| Compound | Space group | System | Theory | Remark | Result |
|---|---|---|---|---|---|
| freestanding (011)-oriented ZrO2 thin film 4 cation layers thick, cut from the ferroelectric orthorhombic Pca2_1 phase | - | polar axis [001], no adsorbates, faces labeled by the initial (as-cut) polarization direction | HSE06 on r²SCAN+rVV10 geometries | not checked against measurements; the film left that phase as it relaxed, and what it became depends on the search | surface excess energy per unit area relative to the parent crystal, averaged over both sides 1.066 J/m²; energy above the bulk monoclinic (P21/c) polymorph 692.0 meV per cation; vacuum level difference between the polar faces (positive minus negative) 0.00 eV |
| Al(CH3CH(CH2)CH3)3F adsorbed on Al-terminated Al3Ta(110) | - | - | optB88-vdW//rev-vdW-DF2 | the same calculation in rev-vdW-DF2 missed its lab check | E_f (vs. Al(s), CH4(g), HF(g), H2(g)) 3.77 eV |
| In-Zn-O in the amorphous phase (In:Zn at. ratio 1:1) | - | Zn atom (bonded to 4 O; 2.62 Å from the defect) (the lower in coupling of 2 such) at interstitial H (charge +1; as a hydroxyl; nearest metals Zn at 2.5 Å, Zn at 2.6 Å, Zn at 2.6 Å, Zn at 2.7 Å and Zn at 2.7 Å) | DFT (r2SCAN) | such values missed their lab check; a learned potential made the glass; the structure isn't a minimum in HSE06; includes a lasting rearrangement of the glass | C_Q(⁶⁷Zn) -16.1 MHz; asymmetry ηQ of the quadrupole coupling tensor 0.46 |
| ferroelectric lithium tantalate | - | P interstitial, Δμi = 0 for all elements, relative to the elemental phases | hybrid DFT (HSE06) | a lower state may be missing; not checked against measurements | formation energy in the +3 charge state with the Fermi level at the valence band maximum -7.96 eV; formation energy in the -1 charge state with the Fermi level at the valence band maximum 9.31 eV; formation energy in the -3 charge state with the Fermi level at the valence band maximum 18.74 eV |
| amorphous SiO2 with 4.1×10¹⁴ OH/cm² | - | reaction O-H* + Hf(MeCp)2Me(OMe) → O-Hf(MeCp)2Me* + MeOH (Hf(MeCp)2Me(OMe) = methoxo(methyl)bis(methylcyclopentadienyl)hafnium) at a full inhibitor layer of bis(dimethylamino)dimethylsilane (bound by SiMe2(NMe2)2 + H* → SiC4H12N* + C2H7N; 2.1 per nm²), 1.45 nm² supercell, gas pressure 10 Pa | transition-state theory on HSE06-D3(BJ)//r²SCAN+rVV10 | not checked against measurements; one patch of a glass that a learned potential made; the slab has a lower form; with estimated vibrations | log10(net TOF / s⁻¹) at 150 °C, without competing reactions -15.2; log10(net TOF / s⁻¹) at 250 °C, without competing reactions -13.4; log10(net TOF / s⁻¹) at 350 °C, without competing reactions -12.2 |
| Si-doped monoclinic Hf0.5Zr0.5O2 (P21/c) with 3.12% of cation sites substituted | - | fully relaxed, single Zr16Hf15SiO64 SQS | r²SCAN+rVV10 | not checked against measurements | B_VRH 194 GPa; Hill shear modulus, GH 90 GPa |
| free pair of neutral zirconium and platinum atoms | - | state: lowest found, energy reference: free atoms | scalar-relativistic LDA | not checked against measurements | two-body interaction energy at 0.8 Å separation 654.1 eV; two-body interaction energy at 0.9 Å separation 389.5 eV; two-body interaction energy at 1 Å separation 234.1 eV |
| θ-CuAl2(001) (Al-terminated) with one O_ads per cell | - | surface area per cell: 144 Å² | DFT (r2SCAN) | - | average Al–O bond length between deposited atoms and the substrate 1.86 angstrom |
| H* on Ru(0001) with 13.8 pre-adsorbed H* per nm² | - | lateral cell area: 1.02 nm² | rev-vdW-DF2 | - | sum of net atomic Bader charges over the adsorbate -0.23 e; adsorption-induced work function change -0.02 eV; upper end of the adsorbate's harmonic vibrational spectrum 1139 cm⁻¹ |
| wurtzite gallium nitride | P63mc | Ga interstitial, charge +2, spin 1/2, about C3v symmetry, nucleus: N with 4 Ga at 1.94 to 1.95 Å, 4.91 Å from the atom with the most spin, mean of 3 alike | PBEsol on HSE06 geometries | - | a_iso(¹⁴N) 5.38 MHz; nitrogen-14 anisotropic hyperfine parameter (A∥ − a)/2 0.46 MHz; ¹⁴N nuclear quadrupole coupling constant 0.17 MHz; site spin magnetisation (Voronoi-cell integration) 0.011 electrons |
| indium gallium zinc oxide (ZnInGaO4) | R3m | Mn dopant on a Zn site | DD-RSH-CAM | this method missed its lab check on levels | ZPL for capture of a valence-band hole (initial charge state 0) 2.70 eV; Franck-Condon shift dFC for capture of a hole by a center of charge 0 1.59 eV; average phonon energy for hole capture in charge state 0 55 meV; lower bound on the Huang–Rhys factor S for hole capture in charge state 0 28.7; classical activation energy for non-radiative capture of a hole by the defect with charge 0 0.19 eV; vertical emission energy for radiative hole capture by the 0 state 1.11 eV |
| Sc-doped wurtzite GaN with Sc on 41.7% of cation sites | - | (0001) thin film, +3% epitaxial strain, one Ga28Sc20N48 SQS supercell, lowest unconstrained path found for ferroelectric switching of 48 f.u. | DFT (r2SCAN) | not checked against measurements | ferroelectric switching energy barrier 51.3 meV per formula unit |